## reaction of the OH⁻ anion with Sn(OH)3–OSn(OH)3 (model compound for SnO2) that cleaves the Sn–O linkage in water, explicit solvation by 4 extra waters, 1 molar etchant, hydrolytic mechanism
ωB97M-V/C-PCM//B3LYP-D4 results
remark: this method missed its lab check; includes the metal's uptake of water; the metal may hold too few waters; forms with a further bridge, which can be much lower, were left out
complexation free energy at 25 °C (reactant complex minus separated reactants): -177.9 kJ/mol
activation free energy ΔG‡ for breaking the Sn-O bond at 25 °C (referenced to infinitely separated reactants): -128.2 kJ/mol
Gibbs free energy change from the separated reactants to the product complex at 25 °C: -149.9 kJ/mol